GaAl3As4 (R3m), Sn substituting for Al (site 4 of 6), 1 in 18
functional: HSE
computed widest gap near the Fermi level: 1.456 eV
computed gap between filled and empty levels: 0.000 eV
largest spin moment on one atom: 0.113 μB
observed: undoped Ga0.25Al0.75As (alloy, F-43m): band gap = 2.0 eV (300 K, indirect, Schottky barrier photoresponse)

Bi2SbGaTe6, As substituting for Te (site 5 of 6) in a sheet, 1 in 12
functional: GGA-PBEsol
remark: doubtful: the cells may differ in a second way, such as a distortion that only some of them made, so their differences needn't come from the stated change
computed widest gap near the Fermi level: 0.425 eV